Calculated properties

Compound & Symmetry & Functional & Remark & Energy of mixing from In4AlP4Sb and Ga4AlP4Sb in the R3m structure [meV/atom] \\
\hline
AlGa2In2P4Sb & No. 6 & PBEsol & - & 11.00 \\
InGa3AlP4Sb & Pm & MS0 & doubtful: it includes the strain energy of another functional's geometry & 0.116 \\